CoNi3Se8 in C2/m
functional: r2SCAN+rVV10
cell volume per atom: 18.1 A^3/atom

ZnThGe2 in I4/mmm
functional: DFT-r2SCAN
cell volume per atom: 21.1 A^3/atom

YBi2F11 in Ibam
functional: DFT-r2SCAN
cell volume per atom: 16.0 A^3/atom

Np3Si2 in P4/mbm
functional: DFT-r2SCAN
cell volume per atom: 24.0 A^3/atom

EuLa2S4 in I-42d
functional: DFT-r2SCAN
cell volume per atom: 24.0 A^3/atom

Au3Ba6Sb in P21/m
functional: DFT-r2SCAN
cell volume per atom: 42.5 A^3/atom

NpInCaCl6 in P-31c
functional: r2SCAN+rVV10
cell volume per atom: 31.8 A^3/atom

In2Co4SrGe4 in I-42m
functional: DFT-r2SCAN
cell volume per atom: 16.6 A^3/atom

NiMnSi in P21/m
functional: DFT-r2SCAN
cell volume per atom: 12.1 A^3/atom

Al2CrV6 in P-3m1
functional: DFT-r2SCAN
cell volume per atom: 13.6 A^3/atom

ScHgCsTe3 in Cmcm
functional: r2SCAN+rVV10
cell volume per atom: 34.8 A^3/atom

IrMnCeSi2 in I-4m2
functional: DFT-r2SCAN
cell volume per atom: 17.1 A^3/atom